We ran r2SCAN on MoGaAl (No. 2) and found that its interband contribution to ε_2 at 3 eV is 16 and its interband contribution to ε_2 at 5 eV is 16.
We ran r2SCAN on Li2MgIn (No. 225) and found that its interband contribution to ε_2 at 0.5 eV is 27, its interband contribution to ε_2 at 0.75 eV is 19, its interband contribution to ε_2 at 1 eV is 5.8, its interband contribution to ε_2 at 1.25 eV is 8.2, its interband contribution to ε_2 at 1.5 eV is 14 and its interband contribution to ε_2 at 2 eV is 29.
When Pd2GaAl8 (No. 12) is calculated with r2SCAN, the interband contribution to ε_2 at 3 eV is 20 and the interband contribution to ε_2 at 5 eV is 4.6.
When CeRh2Si (No. 63) is calculated with r2SCAN, the interband contribution to ε_2 at 3 eV is 16 and the interband contribution to ε_2 at 5 eV is 7.3.
We ran r2SCAN on Ca2MgIr2In3 (No. 8) and found that its interband contribution to ε_2 at 0.5 eV is 72, its interband contribution to ε_2 at 0.75 eV is 47, its interband contribution to ε_2 at 1 eV is 27, its interband contribution to ε_2 at 1.25 eV is 21, its interband contribution to ε_2 at 1.5 eV is 18 and its interband contribution to ε_2 at 2 eV is 14.
When Au4Sb (No. 74) is calculated with r2SCAN, the interband contribution to ε_2 at 0.5 eV is 103, the interband contribution to ε_2 at 0.75 eV is 61, the interband contribution to ε_2 at 1 eV is 42, the interband contribution to ε_2 at 1.25 eV is 34, the interband contribution to ε_2 at 1.5 eV is 29 and the interband contribution to ε_2 at 2 eV is 23.
When CaMg2Cu2Sn2 (No. 166) is calculated with r2SCAN, the interband contribution to ε_2 at 3 eV is 27 and the interband contribution to ε_2 at 5 eV is 5.5.
We ran r2SCAN on MnFe2PtN (No. 123) and found that its interband contribution to ε_2 at 0.5 eV is 43, its interband contribution to ε_2 at 0.75 eV is 28, its interband contribution to ε_2 at 1 eV is 27, its interband contribution to ε_2 at 1.25 eV is 23, its interband contribution to ε_2 at 1.5 eV is 20 and its interband contribution to ε_2 at 2 eV is 16.
We ran r2SCAN on SrPdPtP (No. 44) and found that its interband contribution to ε_2 at 0.5 eV is 13, its interband contribution to ε_2 at 0.75 eV is 12, its interband contribution to ε_2 at 1 eV is 12, its interband contribution to ε_2 at 1.25 eV is 13, its interband contribution to ε_2 at 1.5 eV is 14 and its interband contribution to ε_2 at 2 eV is 11.
We ran r2SCAN on MnAgZn2 (No. 225) and found that its interband contribution to ε_2 at 3 eV is 9.8 and its interband contribution to ε_2 at 5 eV is 7.3.
When Cr2TaO6 (No. 162) is calculated with r2SCAN+U, the interband contribution to ε_2 at 3 eV is 2.0 and the interband contribution to ε_2 at 5 eV is 7.0.
We ran r2SCAN on ScRu2SiC (No. 63) and found that its interband contribution to ε_2 at 0.5 eV is 63, its interband contribution to ε_2 at 0.75 eV is 36, its interband contribution to ε_2 at 1 eV is 30, its interband contribution to ε_2 at 1.25 eV is 21, its interband contribution to ε_2 at 1.5 eV is 22 and its interband contribution to ε_2 at 2 eV is 21.
We ran r2SCAN+rVV10 on Ba4RhAuZn2 (No. 187) and found that its interband contribution to ε_2 at 3 eV is 5.4 and its interband contribution to ε_2 at 5 eV is 2.9.
When Co2AlB2 (No. 127) is calculated with r2SCAN, the interband contribution to ε_2 at 0.5 eV is 50, the interband contribution to ε_2 at 0.75 eV is 47, the interband contribution to ε_2 at 1 eV is 35, the interband contribution to ε_2 at 1.25 eV is 26, the interband contribution to ε_2 at 1.5 eV is 17 and the interband contribution to ε_2 at 2 eV is 9.3.
We ran r2SCAN on CaCu2Al3 (No. 63) and found that its interband contribution to ε_2 at 3 eV is 16 and its interband contribution to ε_2 at 5 eV is 5.1.
We ran r2SCAN on CuAuSb2 (Amm2) and found that its interband contribution to ε_2 at 3 eV is 8.9 and its interband contribution to ε_2 at 5 eV is 7.7.